DFT results

Calculations on trigonal InGa5As6 in P3m1 with PET-OMat-S+D3(BJ) (machine-learned potential) (remark: without LO-TO splitting) yield a highest optical phonon frequency at Γ of 268 cm⁻¹.
With r2SCAN, we obtain for rhombohedral CaSc2ZrO6 in R3 (remark: without LO-TO splitting) a highest optical phonon frequency at Γ of 660 cm⁻¹.